DFT results

- beta-trisilicon tetranitride (P63/m, #176), missing N atom, N site in a shell of 3 Si, mean radius 1.73 Å, charge states +3 and +2 with net moments of 0 μB and 1 μB respectively: hybrid DFT (HSE06) (remark: one charge is never the lowest (negative U)) transition level ε(2+/3+) measured from the VBM 1.07 eV, transition level ε(2+/3+) measured down from the CBM 4.70 eV
- gas-phase dissociative electron attachment e⁻ + Zr(CH2SiMe3)Cl3 → ZrCl3⁻ + CH2SiMe3: r2SCAN-D4//ωB97X-D3(BJ) (remark: not checked against measurements; a ground state's spin is unsure) thermochemical reaction threshold ΔE(0 K) 1.73 eV
- gas-phase reaction Rh(MeCp)(chd) → Rh(cyclo[CH2CHCHCHCHCH]) + MeCpH, MeCpH: 1-methylcyclopentadiene, chd: 1,3-cyclohexadiene: rev-vdW-DF2//PBE0-D3(BJ) (remark: not checked against measurements; a ground state's spin is unsure) 298 K enthalpy of reaction 339.8 kJ/mol
- CH2CHC* + O* → CH2CC* + OH* step on the (211) surface of Ir: rev-vdW-DF2 (remark: not checked against measurements) ΔrE for separately adsorbed species -0.09 eV
- isolated neutral He–Sc atom pair, state: lowest found, energy reference: free atoms: scalar-relativistic ωB97M-V (remark: not checked against measurements) interaction energy at a separation of 0.05 Å 8562.9 eV, interaction energy at a separation of 0.07 Å 5458.8 eV, interaction energy at a separation of 0.1 Å 3252.6 eV, interaction energy at a separation of 0.125 Å 2303.0 eV, interaction energy at a separation of 0.15 Å 1717.9 eV, interaction energy at a separation of 0.2 Å 1057.7 eV
- hcp elemental ruthenium (P63/mmc, #194), Sn–vacancy pair moving on the Ru sublattice, path: the lowest for long-range travel: DFT (r2SCAN) (remark: a rival form or path lies close; the same calculation in PBEsol missed its lab check) lowest principal component of the activation elastic dipole tensor, transition state minus the orientation average of the ground state (positive if the crystal expands) -0.9 eV, intermediate principal value of the saddle-point elastic dipole tensor relative to the orientation-averaged ground state (positive = expansive) 7.2 eV, highest principal value of the activation elastic dipole tensor (saddle point minus orientation-averaged ground state, positive for expansion) 11.9 eV
- dimerized Si(100) (2×1) with a monolayer of Cl, one on each dimer atom, C atom (in CH2O2; bonded to H and 2 O, and to Si of the surface) of reacted HCOOH (inserted into a surface Si-Si bond), 0.85 nm⁻² coverage: PBEsol ΔSCF on r2SCAN+rVV10 geometries (remark: other products may be lower) C 1s binding energy (referenced to the vacuum level of the adsorbate-free surface, calibrated to one measured line) 292.41 eV
- Rh(211) bearing an acac adlayer, 1.78 nm² cell, acac: acetylacetonate: rev-vdW-DF2 surface work function at 2.2 adsorbates/nm² 4.33 eV, average Bader charge per adsorbate at a coverage of 2.2 nm⁻² -0.56 e, surface work function at 2.8 adsorbates/nm² 3.84 eV, average Bader charge per adsorbate at a coverage of 2.8 nm⁻² -0.57 e, surface work function at 3.4 adsorbates/nm² 3.83 eV, average Bader charge per adsorbate at a coverage of 3.4 nm⁻² -0.54 e
- Si-terminated bare CoSi2(111) surface (outermost trilayer Si-Co-Si), N atom (bonded to 2 C and Sn, and to Si of the surface; N-C 1.46 to 1.47 Å, N-Sn 2.46 Å, N-surface Si 1.86 Å; one of 2 alike) of intact adsorbed Sn(NMe2)4, 0.91 nm⁻² coverage: r2SCAN+rVV10 (remark: partly dissociated, with a bond stretched by over 18%; at best metastable, as a reacted form is lower) height along the surface normal, measured from the adsorbate-free slab's topmost heavy atom 1.9 Å
- loss of Br⁻ from AlBr2I on gas-phase electron attachment to leave neutral AlBrI: PBE0-D3(BJ)//ωB97X-D3(BJ) (remark: not checked against measurements) thermochemical reaction threshold ΔE(0 K) 0.79 eV
- rhodium aluminide (Pm-3m, #221), jump of one matrix rhodium atom into an adjacent vacant rhodium site, jump vector (1, 0, 0) in fractional coordinates, jump length 2.98 Å: r2SCAN + a wind-force scattering model (remark: this method missed its lab check; the scattering model may not suit this case; its sign is often wrong in transition metals) electron-wind coefficient K = Z*_wind ρ for current along the jump (negative for a push along the electron flow) 82 μΩ-cm
- amorphous InGaZnO_x (In/Ga/Zn molar ratio 5/1/6), Zn atom (bonded to 5 O; 2.52 Å from the defect) at interstitial H (charge -1; as a hydroxyl; nearest metals Zn at 2.4 Å, Zn at 2.5 Å, In at 2.6 Å, In at 2.6 Å and In at 3.1 Å): HSE06 on r2SCAN geometries (remark: such values missed their lab check; a learned potential made the glass; it may ionize in a larger cell; metals trap two of the electrons, and in HSE06 such forms are almost never as stable as charge +1; includes a lasting rearrangement of the glass) zinc-67 quadrupolar coupling C_Q -14.4 MHz
- slab model of the orthorhombic Pca21 Hf0.5Zr0.5O2 (111) surface (free-standing, 8 cation layers), polar axis c, Hf and Zr in alternate planes, in-plane lattice relaxed, with areas as cut, bare: r2SCAN+rVV10 (remark: not checked against measurements; the k-mesh can miss a band edge) electron affinity of the P+ face measured from the bulk EC 1.09 eV, electron affinity of the P− face measured from the bulk EC 4.38 eV
- O vacancy in amorphous In–Ga–O with a cation ratio In:Ga of 2:1, 180-atom model no. 4, EF = E_CBM, chemical potential from ½O2: HISS (remark: a learned potential made the glass; not checked against measurements; the highest saddle's energy is only estimated) ΔEf(min) + ΔEm(long-range) for charge state +2 4.07 eV
- gaseous iPrCp⁻, singlet, anion of: isopropylcyclopentadienyl radical: ωB97X-D3(BJ) minimum C-H bond length 1.096 Å, longest C–H bond distance 1.107 Å, shortest bond distance r(C–C) 1.415 Å, maximum carbon-carbon bond distance 1.538 Å
- a-InGaZnO4 cooled at a rate of 3 × 10¹² K/s, In atom (bonded to 5 O; 3.41 Å from the defect) at interstitial H (charge -1; as a hydroxyl; nearest metals Ga at 2.4 Å, Ga at 2.4 Å, In at 2.6 Å, In at 2.7 Å and In at 2.9 Å): DFT (r2SCAN) (remark: such values missed their lab check, which had only other elements; a learned potential made the glass; metals trap two of the electrons, and in HSE06 such forms are almost never as stable as charge +1) ¹¹⁵In quadrupolar coupling constant C_Q 288 MHz, EFG tensor asymmetry 0.20